When *CH3C(C)CHC(CH)CH3 + *O → *CH3C(CH)CHC(C)CH2 + *OH on Ru(10-15) is calculated with RPBE//rev-vdW-DF2 (remark: not checked against measurements), the ΔE_rxn (species adsorbed separately) is -0.30 eV.
When Mo(CO)2* dissociation into Mo(CO)* and CO* on Mo(321) is calculated with RPBE//rev-vdW-DF2 (remark: this method puts whole depositions too far uphill), the ΔE_rxn (species adsorbed separately) is 0.34 eV.
When the reaction Hf(NMe2)3* → Hf(NMe2)2* + NMe2* (further dissociation; following Hf(NMe2)4 → Hf(NMe2)3* + NMe2*; the grafted Hf is bonded to one N of the surface) on TiN(100) clean surface (lateral cell area of 1.16 nm²) is calculated with rev-vdW-DF2//r²SCAN+rVV10 (remark: not checked against measurements; its electronic state is in doubt), the reaction energy to the product, at the best site found is 1.85 eV.
When cleavage of CNH2* into NH2* and adsorbed carbon on θ-CuAl2(001) terminated by Al is calculated with r²SCAN+rVV10//rev-vdW-DF2 (remark: not checked against measurements), the ΔE_rxn (species adsorbed separately) is -1.17 eV.
We ran r²SCAN+rVV10 on the reaction O-H* + HfCl4 → O-HfCl3* + HCl at a full inhibitor layer of butanethiol (bound by BuSH + OH* → C4H9S* + H2O; 3.3 per nm²), less one molecule per cell, on amorphous HfO2 surface with an OH density of 6.7 nm⁻² (slab cell with a surface area of 1.19 nm²) (remark: not checked against measurements; one patch of a glass that a learned potential made; the separated products may be too high) and found that its reaction energy from the separated reactants to the separated products is -0.58 eV.
We ran r²SCAN+rVV10//rev-vdW-DF2 on CHNH2_ad → CNH2_ad + H_ad on IrSi (011) (Si-terminated, axes b < a < c) (remark: not checked against measurements) and found that its ΔE_rxn (species adsorbed separately) is 0.26 eV.
When the reaction Rh(acac)* → Rh* + acac* on Al/Rh-terminated RhAl(110) (acac: acetylacetonate) is calculated with rev-vdW-DF2 (remark: this method puts whole depositions too far uphill), the ΔE_rxn (species adsorbed separately) is 0.26 eV.
When *NH3 + *F → *NH2 + *HF on Rh(111) is calculated with rev-vdW-DF2 (remark: not checked against measurements), the ΔE_rxn (species adsorbed separately) is 0.34 eV.
We ran optB88-vdW//rev-vdW-DF2 on CH(a) → C(a) + H(a) over the Co/Si-terminated CoSi2(110) facet (remark: not checked against measurements) and found that its ΔE_rxn (species adsorbed separately) is 0.91 eV.
We ran RPBE//rev-vdW-DF2 on *CCCHCHO + *O → *CCCHCO + *OH on Cu(111) (remark: not checked against measurements) and found that its ΔE_rxn (species adsorbed separately) is 0.41 eV.
We ran r²SCAN+rVV10//rev-vdW-DF2 on *HCN → *CH + *N on Al3Ta(110) (Al-terminated) (remark: not checked against measurements) and found that its ΔE_rxn (species adsorbed separately) is -0.45 eV.
When *C2H5 → *C2H4 + *H on the Co/Si-terminated CoSi(100) facet is calculated with RPBE//rev-vdW-DF2 (remark: not checked against measurements), the ΔE_rxn (species adsorbed separately) is 0.14 eV.
We ran r²SCAN+rVV10 on the etch step (*N)2(*NH)Si(NH2) + HF(g) + HF(g) → (*N)(*NH)SiF(NH2) + *NH + HF(g) (HF breaking the Si-N back bond (to *N), with a second HF as the proton's relay) on amorphous Si3N4 substrate covered with NH2 at 4.3 per nm² and NH at 4.3 per nm² (initial d(Si-N) = 1.71, 1.71, 1.81, 1.85 Å at the reacting Si, 1.81 Å bond broken, cell area 1.16 nm²) (remark: not checked against measurements; one patch of a glass that a learned potential made; one site of one small amorphous model; the surface is metastable, as it has a lower form) and found that its rxn energy (sep. reactants → sep. products, best site found) is -2.32 eV.
When the reaction Mo((CH3)3CN)2(N(CH3)2)(NH2)* → Mo((CH3)3CN)2(HN(CH3)2)(NH)* on Mo/N-terminated β-Mo2N(001) is calculated with optB88-vdW//rev-vdW-DF2 (remark: this method puts whole depositions too far uphill), the ΔE_rxn (species adsorbed separately) is 1.54 eV.
We ran r²SCAN+rVV10//rev-vdW-DF2 on the reaction RhCp(CO)2* → Rh(CO)2* + (Cp)* on Si-terminated MnP-type RhSi(011) (axes b < a < c) (remark: this method puts whole depositions too far uphill) and found that its ΔE_rxn (species adsorbed separately) is -0.96 eV.
When HCO* → CH* + O* on Ir(111) at a CH precoverage of 5.8 nm⁻² (lateral cell area: 1.03 nm²) is calculated with RPBE//rev-vdW-DF2 (remark: not checked against measurements), the ΔE_rxn (species adsorbed separately) is 0.36 eV.
When the reaction NbCp(CO)4* + H* → Nb(CO)4* + CpH* on Si-terminated NbSi2(10-12) is calculated with optB88-vdW//rev-vdW-DF2 (remark: this method puts whole depositions too far uphill; the surface itself rearranges), the ΔE_rxn (species adsorbed separately) is -0.61 eV.
We ran r²SCAN+rVV10//rev-vdW-DF2 on SiF2CH3* decomposition to SiFCH3* + F* on the Si termination of C49-TiSi2(021) in the a < c < b cell setting (remark: not checked against measurements) and found that its ΔE_rxn (species adsorbed separately) is 0.09 eV.
When the reaction Si(CH3)3(N(C(CH3)(NCH(CH3)2))(CH(CH3)2))* → iPr-amd* + Si(CH3)3* on Co(0001) (iPr-amd: N,N'-diisopropylacetamidinate) is calculated with RPBE//rev-vdW-DF2 (remark: not checked against measurements), the ΔE_rxn (species adsorbed separately) is -0.17 eV.
We ran rev-vdW-DF2//r²SCAN+rVV10 on the reaction CH3* + H* → CH4(g) (recombinative desorption) at two neighbouring rebonded atoms at a step's foot (Si-CH3 and Ge-H) on otherwise Cl-saturated Si(001)(2×1) containing rebonded SB steps (lateral cell area of 4.73 nm²) (remark: not checked against measurements) and found that its E_rxn to fully separated products is 1.78 eV, its ΔE(ads. products), pre-desorption reaction energy is 1.41 eV and its ΔE_des of the gaseous product is 0.37 eV.
We ran r²SCAN+rVV10//rev-vdW-DF2 on the formation of Al* and N(CH3)3* from Al(N(CH3)3)* over the Al-terminated (110) facet of Al3Ti (remark: this method puts whole depositions too far uphill) and found that its ΔE_rxn (species adsorbed separately) is -0.02 eV.
When the reaction MoO2Cl2 → MoO2Cl* + Cl* on amorphous TiO2 surface with an OH density of 4.1 nm⁻² (slab cell with a surface area of 1.46 nm²) is calculated with rev-vdW-DF2//r²SCAN+rVV10 (remark: not checked against measurements; one patch of a glass that a learned potential made), the E(adsorbed products) − E(separated reactants) is -0.74 eV.
When the Langmuir–Hinshelwood step TiCl4* + H* → TiCl3* + HCl* on the Al-terminated (110) face of γ-TiAl is calculated with RPBE//rev-vdW-DF2 (remark: this method puts whole depositions too far uphill; may include the slab's own magnetism), the ΔE_rxn (species adsorbed separately) is 1.73 eV.
We ran rev-vdW-DF2 on the decomposition of CHOH* into COH* and H* over Ni/Si-terminated NiSi(010) (lattice constants ordered b < a < c) (remark: not checked against measurements) and found that its ΔE_rxn (species adsorbed separately) is 0.31 eV.
When the reaction Si(nPr)(OMe)3 → Si(nPr)(OMe)2* + OMe* (Si(nPr)(OMe)3 = trimethoxy(propyl)silane) on clean tungsten (110) surface (slab cell with a surface area of 1.13 nm²) is calculated with r²SCAN+rVV10 (remark: not checked against measurements), the reaction energy with the products still adsorbed and the surface annealed, referenced to the separated reactants is -3.14 eV.
We ran RPBE//rev-vdW-DF2 on the WF6* + SiH3* → WF5* + SiH3F* step on the (112) surface of tetragonal WSi2 with Si termination (remark: this method puts whole depositions too far uphill) and found that its ΔE_rxn (species adsorbed separately) is 0.17 eV.
We ran r²SCAN+rVV10//rev-vdW-DF2 on Zn(C2H5)* → Zn* + C2H5* on Ni(111) (remark: this method puts whole depositions too far uphill) and found that its ΔE_rxn (species adsorbed separately) is 0.02 eV.
We ran r²SCAN+rVV10//rev-vdW-DF2 on Ta(CH3)(NH3)Cl2(ads) → Ta(CH3)(NH2)Cl2(ads) + H(ads) on ε-TaN(10-11) (N termination) (remark: this method puts whole depositions too far uphill) and found that its ΔE_rxn (species adsorbed separately) is -1.52 eV.
We ran r²SCAN+rVV10//rev-vdW-DF2 on *SiH3Cl → *SiH3 + *Cl on TaSi2(10-12) (Si-terminated) (remark: not checked against measurements) and found that its ΔE_rxn (species adsorbed separately) is -0.61 eV.
We ran rev-vdW-DF2 on the reaction AlH(CH3)2Cl* + ScCl2* → Al(CH3)2Cl* + ScHCl2* on the Al/Sc-terminated Al3Sc(111) surface (remark: this method puts whole depositions too far uphill) and found that its ΔE_rxn (species adsorbed separately) is -0.13 eV.
When the conversion of Ni(CH3N(CH3)CHCH(CH3)O) to Ni plus CH3N(CH3)CHCH(CH3)O (all adsorbed) on a NiSi2(111) slab terminated by Si atoms is calculated with rev-vdW-DF2 (remark: this method puts whole depositions too far uphill), the ΔE_rxn (species adsorbed separately) is 0.30 eV.
We ran PBE0-D3(BJ) on r²SCAN+rVV10 geometries on the reaction Si-C + HF → Si-F + H-C of one molecule with one Si-C bond in hydrogenated amorphous silicon carbonitride (SiCN:H) with 21% H (modelled as Si46N32C26H28) (mean over 3 typical bonds) (remark: the same calculation in r2SCAN+rVV10 missed its lab check on reaction energies; the glass is a bond-switching model; this glass's gap and easiest reactions may be those of defects; many such bonds gave no path) and found that its product-state energy with the free molecule plus empty glass as the zero of energy (negative = more stable) is 0.16 eV.